Computed values

- Pb2SnO4 (P42/mbc), (111) surface: r²SCAN specific surface energy 0.69 J/m2
- Ti<sub>3</sub>Zn<sub>4</sub>Ge<sub>3</sub>O<sub>16</sub> (11-23) surface (R32): r²SCAN specific surface energy 1.18 J/m2
- Bi<sub>17</sub>Se<sub>4</sub> (0001) surface (R-3m): r2SCAN+D4 specific surface energy 0.21 J/m2
- Al<sub>26</sub>Pt<sub>9</sub>Li<sub>12</sub>Si (11-20) surface (P-3m1): r2SCAN+rVV10 specific surface energy 1.12 J/m2
- Au<sub>6</sub>CuPt (211) surface (Fm-3m): r²SCAN specific surface energy 1.16 J/m2
- Ba10CuB5N12 (P4/mmm), (110) surface: r²SCAN specific surface energy 0.74 J/m2
- Zn<sub>4</sub>As<sub>2</sub>Se (301) surface (I-42d): r2SCAN+rVV10 specific surface energy 0.59 J/m2
- Ga<sub>16</sub>As<sub>15</sub>I (0001) surface (P3m1): r²SCAN (remark: may be polar) specific surface energy 0.53 J/m2
- orthorhombic SnCsBr<sub>3</sub> (121) surface (Pnma): r2SCAN+rVV10 (remark: perhaps lowered by a distortion) specific surface energy 0.18 J/m2
- PdRhCoFe<sub>2</sub> (105) surface (I4mm): r²SCAN specific surface energy 2.08 J/m2
- ZrBaGe<sub>3</sub>O<sub>9</sub> (11-20) surface (P-6c2): r²SCAN specific surface energy 1.23 J/m2
- Bi<sub>4</sub>Pb<sub>3</sub>Pd<sub>3</sub> (411) surface (I-43d): r2SCAN+rVV10 (remark: perhaps lowered by a distortion) specific surface energy 0.61 J/m2
- NpPt3 (P63/mmc), (10-10) surface: GGA-PBEsol specific surface energy 1.74 J/m2
- Hg<sub>5</sub>Pd<sub>4</sub>Sb (151) surface (Cmmm): r²SCAN (remark: perhaps lowered by a distortion) specific surface energy 0.51 J/m2
- TaZnSr<sub>2</sub>O<sub>5</sub>F (011) surface (Pc): r²SCAN specific surface energy 1.04 J/m2
- Sn<sub>2</sub>Ta<sub>3</sub>C<sub>2</sub> (0001) surface (P6<sub>3</sub>/mmc): r²SCAN specific surface energy 0.08 J/m2
- ReAgCa<sub>2</sub>O<sub>6</sub> (10-2) surface (P2<sub>1</sub>/c): r²SCAN specific surface energy 0.83 J/m2
- AuIn7Ga24O48 (P1), (11-1) surface: r²SCAN specific surface energy 0.52 J/m2
- Mo<sub>2</sub>N<sub>3</sub> (011) surface (Cm): r²SCAN specific surface energy 2.03 J/m2
- AgAlO2 (P63/mmc), (21-30) surface: r²SCAN specific surface energy 1.30 J/m2
- Al<sub>3</sub>GaAu<sub>2</sub> (110) surface (Pn-3m): r²SCAN specific surface energy 1.22 J/m2
- Sn<sub>5</sub>Mg<sub>2</sub>Te<sub>8</sub> (01-15) surface (P-3m1): GGA-PBEsol specific surface energy 0.20 J/m2
- SnZr<sub>3</sub>HfB<sub>2</sub>N<sub>2</sub> (10-12) surface (P6<sub>3</sub>mc): GGA-PBEsol specific surface energy 2.23 J/m2
- W4CoB4 (C2/m), (112) surface, no spin: r²SCAN specific surface energy 2.87 J/m2
- NiZr<sub>2</sub>P<sub>2</sub> (10-13) surface (P6<sub>3</sub>/mmc), non-spin-polarized: r²SCAN specific surface energy 1.84 J/m2
- Sn<sub>2</sub>NaI<sub>3</sub>Br<sub>2</sub> (100) surface (Cmcm): r²SCAN specific surface energy 0.09 J/m2
- Ir<sub>2</sub>RaP<sub>2</sub> (01-12) surface (P3<sub>2</sub>21): r²SCAN specific surface energy 0.95 J/m2
- AlCd<sub>8</sub>MgAg<sub>15</sub>Ge<sub>7</sub>Se<sub>32</sub> (001) surface (P1): r²SCAN specific surface energy 0.39 J/m2
- cubic BAs (331) surface: r2SCAN+rVV10 (remark: may be polar) specific surface energy 2.11 J/m2
- TcAl<sub>6</sub>InAg<sub>8</sub>F<sub>32</sub> (221) surface (P-1): r²SCAN specific surface energy 0.41 J/m2
- RhAcGe<sub>3</sub> (111) surface (Pm-3n): r²SCAN specific surface energy 0.80 J/m2
- WO<sub>2</sub>F<sub>2</sub> (001) surface (P-1): r2SCAN+rVV10 specific surface energy 0.43 J/m2